trigonal TeP2O6ClF in P3, no. 143
functional: r²SCAN+D3(BJ)
remark: doubtful: the cell and its end members may not have kept one structure
excess enthalpy over a mechanical mixture of P-3 TeP2O6F2 and P-3 TeP2O6Cl2: 2.027 meV per atom